First-principles data

formula & symmetry & system & theory & remark & result \\
\hline
Mn2Cr3AlSe8 & R-3m & neutral Mn vacancy, 28-atom cell, from the pure elements & rSCAN & doubtful: it includes the strain energy of another functional's geometry & defect formation enthalpy ΔHf 2.68 eV \\
Heusler HfPd2Sn & Fm-3m, #225 & (110) face, 11.5 Å thick film & DFT-PBEsol & - & calculated energy gap 0.00 eV \\